Simulation summary

compound; symmetry; theory; volumetric mass density [g/cm³]; average nearest-neighbour interatomic distance [Å]; length of lattice vector a [Å]; lattice parameter c [Å]; average Sb-site bond length (6 nearest neighbors) [Å]
Sc2SbS; R-3m; r2SCAN meta-GGA; 4.751; 2.720; 3.885; 19.55; 2.889